Calculated properties

crystal	symmetry	case	theory	remark	result
Y7LuAsP3Te4	C2/m	far pair	OFR2	-	near-Fermi-level density of states (DOS, window half-width ≈ 0.4 eV) 0.361 states/eV per atom
La3GeSe2	C2/m	silicon-for-germanium substitution, 1 in 5	r2SCAN+SOC	doubtful: it includes the strain energy of another functional's geometry	substitutional energy 0.5 eV